First-principles data

the gas-phase reaction Si2H6 + HF → SiH2(SiH3)F + H2 was studied in ωB97M(2)//PBE0-D3(BJ) (remark: not checked against measurements; the barrier from the reactants' complex may be much higher), where its apparent enthalpy barrier of the single step at 298 K, relative to infinitely separated reactants equals 135.5 kJ/mol.

Within CCSD(T)//ωB97X-D3(BJ), the gas-phase reaction HCl + SiF(OSiH3)3 → HF + SiCl(OSiH3)3 (second reactant: a molecular model of a fluoride; surface modeled: silica) (remark: not checked against measurements) is found to have an enthalpy barrier at 298 K with respect to the free reactants on the singlet potential energy surface of 171.8 kJ/mol.

Within ωB97M-V//ωB97X-D3(BJ), the gas-phase oxidative addition PtCl2(CO)2 + SiH2Cl2 → PtH(SiHCl2)Cl2(CO)2 (remark: this method missed its lab check on activation energies) is found to have an enthalpy barrier at 298 K with respect to the free reactants on the singlet potential energy surface of 87.3 kJ/mol.

the gas-phase oxygen transfer Ir(acac) + N2O → IrO(acac) + N2 (acac: acetylacetonate) was studied in PW6B95-D3(BJ)//ωB97X-D3(BJ) (remark: the same calculation in ωB97M-V missed its lab check on activation energies; strong spin-orbit coupling is left out), where its enthalpy barrier at 298 K with respect to the free reactants on the singlet potential energy surface equals -60.8 kJ/mol.

the gas-phase reaction IrCp(chd) + H2 → IrH(chd) + CpH (chd: 1,3-cyclohexadiene) was studied in PBE0-D3(BJ) (remark: not checked against measurements; the saddle lies below the separated products; oxidative addition wasn't searched), where its apparent enthalpy barrier of the single step at 298 K, relative to infinitely separated reactants equals 141.2 kJ/mol and its entropy of activation at 298 K and 1 bar (elementary step, from separated reactants) equals -106 J/(mol K).

Within r2SCAN-D4//PBE0-D3(BJ), the gas-phase reaction B(OiPr)3 + NH3 → B(NH2)(OiPr)2 + iPrOH (remark: not checked against measurements; the barrier from the reactants' complex may be much higher) is found to have an apparent enthalpy barrier of the single step at 298 K, relative to infinitely separated reactants of 98.4 kJ/mol.

the gas-phase reaction W(NtBu)2(NMe2)2 + H2O → W(NtBu)2(NMe2)(OH) + HNMe2 was studied in r2SCAN-D4//PBE0-D3(BJ) (remark: not checked against measurements; the barrier from the reactants' complex may be much higher), where its apparent enthalpy barrier of the single step at 298 K, relative to infinitely separated reactants equals 11.4 kJ/mol.

Within optB88-vdW//PBE0-D3(BJ), the gas-phase reaction CH2F2 → CHF + HF (remark: the same calculation in ωB97M-V missed its lab check on main-group barriers; the saddle lies below the separated products) is found to have a ΔH‡(298 K), single step of 294.4 kJ/mol.